Simulation summary

We ran rev-vdW-DF2 on HgPb2Cl4 [C2/m] and found that its aggregate shear-wave velocity VS is 0.856 km s⁻¹ and its Debye temperature from elastic wave velocities is 85.89 K.